{"formula": "ordered CdSnP₁.₅Sb₀.₅", "sg": "C2, monoclinic", "case": "Si at the P position (Si_P) (site 2 of 2), on 1 of 12 sublattice sites", "xc": "rev-vdW-DF2", "remark": "doubtful: it includes the strain energy of another functional's geometry", "substitution energy E_sub [eV]": 1.15}
{"formula": "MgZr₂Ir₃", "sg": "P4/mmm, tetragonal", "case": "Ru at the Ir position (Ru_Ir) (next to 6 Ir, 4 Mg and 4 Zr), on 1 of 12 sublattice sites", "xc": "TM", "remark": "doubtful: it includes the strain energy of another functional's geometry", "substitution energy E_sub [eV]": 0.29}
{"formula": "LaZn₂GaGe", "sg": "Cmme, orthorhombic", "case": "Ni at the Ge position (Ni_Ge), on 1 of 6 sublattice sites", "xc": "SOGGA", "remark": "doubtful: it includes the strain energy of another functional's geometry", "substitution energy E_sub [eV]": 0.62}
{"formula": "Ti₅Se₄", "sg": "I4/m, tetragonal", "case": "Y at the Ti position (Y_Ti) (12-fold site), on 1 of 15 sublattice sites", "xc": "r2SCAN+D3(BJ)", "substitution energy E_sub [eV]": 1.52}
{"formula": "ZnIn₂S₂Se₂", "sg": "P1, triclinic", "case": "Cl at the S position (Cl_S) (site 2 of 2), on 1 of 10 sublattice sites", "xc": "SevenNet-0 (machine-learned potential)", "substitution energy E_sub [eV]": -0.60}
{"formula": "Al₈Si", "sg": "I4/mmm, tetragonal", "case": "Cd at the Al position (Cd_Al) (next to 10 Al and 2 Si), on 1 of 64 sublattice sites", "xc": "DFT-HSE06", "substitution energy E_sub [eV]": 0.71}
{"formula": "In₃N₂P", "sg": "Cc, monoclinic", "case": "As at the P position (As_P), on 1 of 6 sublattice sites", "xc": "DFT-HSE06", "remark": "doubtful: it includes the strain energy of another functional's geometry", "substitution energy E_sub [eV]": 0.23}
{"formula": "KTl₂Br₃", "sg": "C2/m, monoclinic", "case": "Te at the Br position (Te_Br) (site 2 of 2), on 1 of 15 sublattice sites", "xc": "DFT-HSE06", "substitution energy E_sub [eV]": 2.50}